Calculations on GeSiO$_4$ [P6$_3$] with PBE yield a unit-cell edge length a of 5.130 Å, a cell parameter along the c axis of 8.950 Å, a mass per unit volume of 2.681 g/cm3, a mean distance to the closest neighbouring atom of 1.646 Å, a shortest Si nearest-neighbour distance of 1.615 Å and a longest Si bond length in the first coordination shell of 1.636 Å. Calculations on TlTi$_5$Se$_8$ [C2/m] (at a pressure of 3 GPa) with r²SCAN yield an electronic density of states near the Fermi level (within about 0.4 eV) of 0.644 states/eV per atom. With AM05, we obtain for fluorite-type SnO2 [Fm-3m] (remark: doubtful: the gap is so narrow that the bands may be crossed or inverted) a calculated E$_g$ (direct) of 1.523 eV. In the lab, SnO2 (rutile, P42/mnm) shows a band gap of 3.59 eV (direct forbidden). Calculations on V2H [I41/amd] (-2% biaxial strain in the (001) plane) with PBEsol (remark: doubtful) yield an E$_{strained}$ − E$_{unstrained}$ of 10.13 meV per atom. Calculations on SnSi$_3$Ge$_4$ [P-4m2] (uniaxially strained by +1.6% along [001]) with r²SCAN (remark: without LO-TO splitting) yield a highest-frequency Γ mode without LO–TO splitting of 397 cm^-1. With r²SCAN, we obtain for YMnWO$_6$ [C2/c] a calculated band gap on the k-point mesh, which may exceed the true gap (0 if below 0.1 eV) of 1.07 eV. Calculations on Cu$_2$ScGaO$_4$ [P-3m1] with r²SCAN yield an average volume per atom of 11.8 Å³ per atom. Calculations on In$_5$PAs$_4$ [I-4] with SevenNet-0 (machine-learned potential) yield an elastic tensor component C$_{44}$ of 21.03 GPa, a Poisson's ratio ν$_H$ in the Hill approximation of 0.317, an empirical Vickers hardness estimate of 2.774 GPa, a v$_L$ (polycrystal) of 3.628 km/s, a transverse acoustic velocity v$_T$ in polycrystalline form of 1.878 km/s and an elastic Debye temperature θ$_D$ of 204.1 K. With SevenNet-0 (machine-learned potential), we obtain for LiIr$_6$P$_4$ [P-6m2] a formation enthalpy of -0.50 eV/atom. Calculations on ordered InTe$_{0.25}$Se$_{0.25}$S$_{0.5}$ [No. 156] ((0001) plane strained biaxially by +2%) with MACE-MPA-0+D3(BJ) (machine-learned potential) yield an average volume per atom of 30.7 Å³ per atom. Calculations on Pb2NbHfO6 [P4/mmm] with PBE (remark: doubtful) yield an average volume per atom of 14.0 Å³ per atom. Calculations on In$_4$Cl$_3$Br [P4/mmm] (at a pressure of 1.5 GPa) with optB88-vdW (remark: doubtful) yield a directional harmonic mean hole mass ⟨1/m$_h$*⟩⁻¹ of 0.240 mₑ. With PBE, we obtain for HfMoSeTe3 [P3m1] an electronic density of states near the Fermi level (within about 0.2 eV) of 0.294 states/eV per atom. Calculations on arsenopyrite FeAsS (+4.5% shear deformation between [100] and [010]) with HSE06 (remark: doubtful: the step to a band edge, which was taken from another method's bands, may not hold here) yield a calculated band gap E$_g$ of 1.52 eV. When unstrained FeAsS (P21/c) is measured, the band gap is 0.78 eV. Calculations on Ta$_3$NbCN$_3$ [Cm] with PBEsol yield an average volume per atom of 13.0 Å³ per atom. With MACE-MPA-0 (machine-learned potential), we obtain for CaAu$_2$Se$_4$ [I4$_1$/a] a Voigt–Reuss–Hill shear modulus of 11.45 GPa, a Young's modulus (Voigt–Reuss–Hill average) of 31.62 GPa, an elastic tensor component C$_{11}$ of 52.80 GPa, an elastic tensor component C$_{12}$ of 30.24 GPa, an elastic tensor component C$_{13}$ of 40.82 GPa and an elastic tensor component C$_{33}$ of 88.47 GPa.